Computed values

| formula | space group | functional | result |
|---|---|---|---|
| Sc6CoGa2 | P-62m | r²SCAN | unsigned quadrupole coupling constant (QCC) of Ga 45.4 MHz; highest nuclear quadrupole resonance frequency of gallium 22.7 MHz |
| Pt2ZrIn | P63/mmc | r²SCAN | unsigned quadrupole coupling constant (QCC) of In 396 MHz; highest nuclear quadrupole resonance frequency of indium 66.1 MHz |
| Ni2Cu2Ga | C2/m | r²SCAN | unsigned quadrupole coupling constant (QCC) of Cu 6.31 MHz; highest nuclear quadrupole resonance frequency of copper 3.55 MHz; EFG V_zz (Ga) 2.59 ×10²¹ V/m²; (V_xx − V_yy)/V_zz at the Ga site 0.58; unsigned quadrupole coupling constant (QCC) of Ga 10.7 MHz; highest nuclear quadrupole resonance frequency of gallium 5.65 MHz |
| VPd9Sb2 | P4/mmm | r²SCAN | unsigned quadrupole coupling constant (QCC) of Sb 19.3 MHz; highest nuclear quadrupole resonance frequency of antimony 5.78 MHz |
| RbNaSiS3 | P-1 | r²SCAN+rVV10 | unsigned quadrupole coupling constant (QCC) of Na 0.742 MHz; highest nuclear quadrupole resonance frequency of sodium 0.418 MHz; EFG V_zz (Si) -3.46 ×10²¹ V/m²; (V_xx − V_yy)/V_zz at the Si site 0.87 |
| LiAg2AsSe4 | I-4 | r²SCAN+rVV10 | unsigned quadrupole coupling constant (QCC) of As 0.760 MHz; highest nuclear quadrupole resonance frequency of arsenic 0.380 MHz; EFG V_zz (Se) 48.1 ×10²¹ V/m²; (V_xx − V_yy)/V_zz at the Se site 0.21 |
| VCrMn | I4mm | r²SCAN | unsigned quadrupole coupling constant (QCC) of Cr 1.76 MHz; highest nuclear quadrupole resonance frequency of chromium 0.881 MHz; EFG V_zz (Mn) -2.77 ×10²¹ V/m²; (V_xx − V_yy)/V_zz at the Mn site 0.00; unsigned quadrupole coupling constant (QCC) of Mn 22.1 MHz; highest nuclear quadrupole resonance frequency of manganese 6.62 MHz |
| Y4Ni2Ge4Bi | C2/m | r²SCAN | unsigned quadrupole coupling constant (QCC) of Bi 679 MHz; highest nuclear quadrupole resonance frequency of bismuth 111 MHz |
| Sr2CuN | Cmcm | r²SCAN | unsigned quadrupole coupling constant (QCC) of N 0.292 MHz; highest nuclear quadrupole resonance frequency of nitrogen 0.241 MHz |
| BaLa2Ni4Ga2 | C2/m | r²SCAN | unsigned quadrupole coupling constant (QCC) of La 47.5 MHz; highest nuclear quadrupole resonance frequency of lanthanum 9.68 MHz; EFG V_zz (Ga) 9.06 ×10²¹ V/m²; (V_xx − V_yy)/V_zz at the Ga site 0.30; unsigned quadrupole coupling constant (QCC) of Ga 37.5 MHz; highest nuclear quadrupole resonance frequency of gallium 19.0 MHz |
| TiMo3N4 | Pm-3m | r²SCAN | unsigned quadrupole coupling constant (QCC) of Mo 2.01 MHz; highest nuclear quadrupole resonance frequency of molybdenum 0.581 MHz |
| CaGaF5 | P212121 | r²SCAN | unsigned quadrupole coupling constant (QCC) of Ga 29.3 MHz; highest nuclear quadrupole resonance frequency of gallium 14.9 MHz |
| Tl2SeBr2Cl4 | I4/mmm | r²SCAN+rVV10 | unsigned quadrupole coupling constant (QCC) of Br 317 MHz; highest nuclear quadrupole resonance frequency of bromine 159 MHz; EFG V_zz (Cl) 20.2 ×10²¹ V/m²; (V_xx − V_yy)/V_zz at the Cl site 0.00; unsigned quadrupole coupling constant (QCC) of Cl 40.0 MHz; highest nuclear quadrupole resonance frequency of chlorine 20.0 MHz |
| KLi2AcAs2 | P-3m1 | r²SCAN+rVV10 | unsigned quadrupole coupling constant (QCC) of Li 0.297 MHz; highest nuclear quadrupole resonance frequency of lithium 0.148 MHz; EFG V_zz (Ac) -0.17 ×10²¹ V/m²; (V_xx − V_yy)/V_zz at the Ac site 0.00; EFG V_zz (As) 2.63 ×10²¹ V/m²; (V_xx − V_yy)/V_zz at the As site 0.00 |
| NbAuBi | I4/mmm | r²SCAN | unsigned quadrupole coupling constant (QCC) of Bi 273 MHz; highest nuclear quadrupole resonance frequency of bismuth 45.4 MHz |
| CsNa2TeCl | Cmcm | r²SCAN+rVV10 | unsigned quadrupole coupling constant (QCC) of Na 0.302 MHz; highest nuclear quadrupole resonance frequency of sodium 0.158 MHz; EFG V_zz (Te) -5.60 ×10²¹ V/m²; (V_xx − V_yy)/V_zz at the Te site 0.87; EFG V_zz (Cl) 2.04 ×10²¹ V/m²; (V_xx − V_yy)/V_zz at the Cl site 0.44 |
| Cs2CeI4Cl2 | C2/m | r²SCAN+rVV10 | unsigned quadrupole coupling constant (QCC) of Cl 5.94 MHz; highest nuclear quadrupole resonance frequency of chlorine 3.21 MHz |
| BaMgPdGe2 | I-4m2 | r²SCAN | unsigned quadrupole coupling constant (QCC) of Mg 0.889 MHz; highest nuclear quadrupole resonance frequency of magnesium 0.267 MHz; EFG V_zz (Pd) 1.13 ×10²¹ V/m²; (V_xx − V_yy)/V_zz at the Pd site 0.00; unsigned quadrupole coupling constant (QCC) of Pd 18.1 MHz; highest nuclear quadrupole resonance frequency of palladium 5.43 MHz |
| CaRu2SiAs | I4mm | r²SCAN | unsigned quadrupole coupling constant (QCC) of Ru 49.9 MHz; highest nuclear quadrupole resonance frequency of ruthenium 13.8 MHz; EFG V_zz (Si) 4.54 ×10²¹ V/m²; (V_xx − V_yy)/V_zz at the Si site 0.00; EFG V_zz (As) 5.75 ×10²¹ V/m²; (V_xx − V_yy)/V_zz at the As site 0.00 |
| LaO | I-43m | r²SCAN+rVV10 | unsigned quadrupole coupling constant (QCC) of O 1.26 MHz; highest nuclear quadrupole resonance frequency of oxygen 0.378 MHz |
| Mn2AsTe | P-6m2 | r²SCAN | unsigned quadrupole coupling constant (QCC) of As 25.8 MHz; highest nuclear quadrupole resonance frequency of arsenic 12.9 MHz; EFG V_zz (Te) 9.12 ×10²¹ V/m²; (V_xx − V_yy)/V_zz at the Te site 0.72 |
| NaLiH2 | R-3m | r²SCAN | unsigned quadrupole coupling constant (QCC) of Li 0.074 MHz; highest nuclear quadrupole resonance frequency of lithium 0.037 MHz; EFG V_zz (H) 0.00 ×10²¹ V/m² |
| RbLuCdSe3 | Cmcm | r²SCAN+rVV10 | unsigned quadrupole coupling constant (QCC) of Lu 959 MHz; highest nuclear quadrupole resonance frequency of lutetium 204 MHz; EFG V_zz (Cd) -6.90 ×10²¹ V/m²; (V_xx − V_yy)/V_zz at the Cd site 0.22 |
| Ba2Cu2PuSe5 | C2/m | r²SCAN+rVV10 | unsigned quadrupole coupling constant (QCC) of Cu 9.22 MHz; highest nuclear quadrupole resonance frequency of copper 5.04 MHz |